crystal & symmetry & case & method & calculated E$_g$ [eV] \\
\hline
PbZnSeTe & P3m1 & - & mBJ & 1.14 \\
strontium magnesium arsenide SrMg$_2$As$_2$ & P$\bar{3}$m1 & - & PBEsol & 1.23 \\
Hf$_2$ZrSiO$_8$ & Cm & pressure: 5 GPa & HSE06@PBE & 5.45 \\
YTeI & - & nanosheet, same cell size and shape as BiTeI & HSE06 & 2.84 \\